AlNbO4 in I41md
functional: HSE06
calculated band gap: 3.76 eV

tetragonal TaNb₂Al in #123
functional: LDA
remark: doubtful: it includes the strain energy of another functional's geometry
formation energy: -0.14 eV/atom

La2Ni3Ga2 in P21/m, neutral La vacancy (12-fold site), 28-atom cell, from the pure elements
functional: r2SCAN
formation energy: 2.83 eV

rhombohedral CoTl₂GeO₆ in #146, point defect Sn_Tl (site 2 of 2), 1 in 8
functional: PBEsol
substitution energy: -2.06 eV